DFT results

At the r2SCAN meta-GGA level, CoRhTe6 (R-3) shows an electronic density of states at the Fermi level N(EF) of 0.38 per eV per atom.
At the HSE06 hybrid DFT level, Rb2AgNp3S8 (P1) shows a calculated bandgap of 0.82 eV.
According to r2SCAN meta-GGA, Ba2BiGaO6 (R-3m) has an energy offset between the first and second valence bands of 0.02 eV.
According to r2SCAN meta-GGA, Al2Ti4Zn5 (P2/m) has a formation energy per atom of -0.24 eV atom⁻¹.
At the r2SCAN meta-GGA level, B2InTa3 (P6_3/mmc) shows a maximum ρλ over the transport axes of 26.4 ×10⁻¹⁶ Ω m².
At the r²SCAN+rVV10 level, Bi2CuSr (I4/mmm) shows an electronic density of states at the Fermi level N(EF) of 0.46 per eV per atom.
According to r2SCAN meta-GGA, AlPt5Ti4 (P4/mmm) has a principal component of the electric field gradient at the aluminum site of -1.59 ×10²¹ V/m², an electric field gradient asymmetry η at the aluminum nucleus of 0.00, an Al quadrupolar coupling constant CQ (absolute value) of 5.63 MHz and a highest nuclear quadrupole resonance frequency of aluminum of 1.69 MHz.
At the r²SCAN+rVV10 level, LaInBi2 (P4/mmm) shows a ħω_p of 6.63 eV, an RMS Fermi velocity of 9.69 ×10⁵ m/s, a bulk resistivity × electron mean free path of 11.4 ×10⁻¹⁶ Ω m², a minimum unscreened plasma frequency of 5.22 eV, a maximum Drude plasma frequency of 7.23 eV and an electrical resistivity times electron mean free path (ρ·λ) for transport along the best axis of 9.81 ×10⁻¹⁶ Ω m².
According to r2SCAN meta-GGA, bixbyite Lu2O3 has a Bader volume averaged over Lu sites of 12.3 Å³ and a Bader volume averaged over O sites of 15.0 Å³.
According to r2SCAN meta-GGA, BNi8V2 (Immm) has a magnon bandwidth of 80 meV.
At the r2SCAN meta-GGA level, Cu2GaMg3Y3 (P-62m) shows an interband ε2 at 3 eV of 8.6 and an interband ε2 at 5 eV of 6.1.
At the r2SCAN meta-GGA level, AuLaPdSn2 (P2_1/m) shows a shortest Pd–Sn bond length of 2.65 Å, a shortest Au–Sn bond length of 2.67 Å and a shortest La–Pd bond length of 3.30 Å.
At the r2SCAN meta-GGA level, La4Mg7Si6 (C2/m) shows a ħω_p of 1.90 eV, an RMS Fermi velocity of 3.09 ×10⁵ m/s, a bulk resistivity × electron mean free path of 45.7 ×10⁻¹⁶ Ω m², a minimum unscreened plasma frequency of 1.43 eV, a maximum Drude plasma frequency of 2.33 eV and an electrical resistivity times electron mean free path (ρ·λ) for transport along the best axis of 32.1 ×10⁻¹⁶ Ω m².
At the r²SCAN+U level, FeO (C2/c) shows a stiffness coefficient c46 of 11.8 GPa.
At the HSE06 hybrid DFT level, CoF5K2 (Pmmm) shows a calculated smallest valence-to-conduction band separation at the same k-point of 4.06 eV.
According to r²SCAN+U, CoCrO3 (R-3) has a Bader volume averaged over Co sites of 7.2 Å³, a Bader volume averaged over Cr sites of 7.6 Å³ and a Bader volume averaged over O sites of 10.3 Å³.
At the r2SCAN meta-GGA level, Mg5Zr (P-1) shows an ε′(633 nm) of -9.3 and an optical dielectric constant (imaginary part, 633 nm) of 23.
At the r²SCAN+rVV10 level, SrHg2Cl6 (C2/m) shows an E above hull of 89 meV/atom, an atomisation energy per atom of 2.71 eV atom⁻¹, a ρ_calc of 4.48 g/cm3 and a formation energy with SOC of -1.447 eV atom⁻¹.
According to r2SCAN meta-GGA, Co3FeLa2 (Cm) has a number of 5d electrons per lanthanum atom in filled states of 2.7, a mean energy of the filled lanthanum 5d states measured from the Fermi level of -2.41 eV, a number of 4f electrons per lanthanum atom in filled states of 0.3, a mean energy of the filled lanthanum 4f states measured from the Fermi level of -1.59 eV, a number of 3d electrons per iron atom in filled states of 6.6 and a mean energy of the filled iron 3d states measured from the Fermi level of -2.81 eV.
According to r2SCAN meta-GGA, Ag4Zn2Sn (I4/mmm) has a ħω_p of 6.82 eV, an RMS Fermi velocity of 10.4 ×10⁵ m/s, a bulk resistivity × electron mean free path of 11.6 ×10⁻¹⁶ Ω m², a minimum unscreened plasma frequency of 6.80 eV, a maximum Drude plasma frequency of 6.86 eV and an electrical resistivity times electron mean free path (ρ·λ) for transport along the best axis of 11.3 ×10⁻¹⁶ Ω m².
At the r2SCAN meta-GGA level, V3Ga2N (P4132) shows a mean atoms-in-molecules (AIM) charge on V of 0.96 e, a mean atoms-in-molecules (AIM) charge on Ga of -0.59 e and a mean atoms-in-molecules (AIM) charge on N of -1.70 e.
According to r²SCAN+rVV10, AuBaP (P6_3/mmc) has an incompressibility of 68 GPa.
At the HSE06 hybrid DFT level, Tl2H2S (C2/m) shows a calculated bandgap of 1.61 eV.
At the r2SCAN meta-GGA level, Mg2Pd9Y (P4/mmm) shows a L* value of 78, an a* value of -2, a CIELAB yellow-blue coordinate b* of -5 and a C* of 5.
According to r2SCAN meta-GGA, MgZr4Zn (P4/mmm) has a number of 4d electrons per zirconium atom in filled states of 3.2, a mean energy of the filled zirconium 4d states measured from the Fermi level of -1.50 eV, a number of 3d electrons per zinc atom in filled states of 9.9 and a mean energy of the filled zinc 3d states measured from the Fermi level of -7.35 eV.
At the r²SCAN shifted to the HSE06 gap level, Ag2P2Th (P-3m1) shows a zero-frequency electronic refractive index of 3.75, a high-frequency dielectric constant of 14.0, a refractive index at a wavelength of 589 nm of 5.64, an optical birefringence (λ → ∞) of 0.156, a Δn(589 nm) of 0.369 and a direct optical absorption onset E_onset at 1 μm⁻¹ of 1.80 eV.
According to r2SCAN meta-GGA, Ca2MgZn (Cmcm) has an atomic volume of 27.9 Å^3/atom.
At the r²SCAN with spin–orbit coupling level, CdTi(PO4)2 (C2/m) shows a spin splitting ΔEVB of 0.00 meV, a spin-splitting parameter α of the valence band of 0.00 eV Å, a conduction-band spin splitting of 0.00 meV and a spin-splitting coefficient α for conduction electrons of 0.00 eV Å.
According to r2SCAN meta-GGA, RhTa6Ti (Amm2) has a calculated Eg^SOC of 0.00 eV.
At the r2SCAN meta-GGA level, CrNaS4Sn (Pm) shows a shortest Cr–S bond length of 2.43 Å, a shortest Sn–S bond length of 2.54 Å and a shortest Na–S bond length of 2.90 Å.
At the r2SCAN meta-GGA level, Al2AuLaPd (P4/nmm) shows a ħω_p of 4.68 eV, an RMS Fermi velocity of 4.98 ×10⁵ m/s, a bulk resistivity × electron mean free path of 11.8 ×10⁻¹⁶ Ω m², a minimum unscreened plasma frequency of 3.60 eV, a maximum Drude plasma frequency of 5.13 eV and an electrical resistivity times electron mean free path (ρ·λ) for transport along the best axis of 9.57 ×10⁻¹⁶ Ω m².
At the r2SCAN meta-GGA level, Ag2F8InNa (I422) shows an atomic volume of 12.9 Å^3/atom.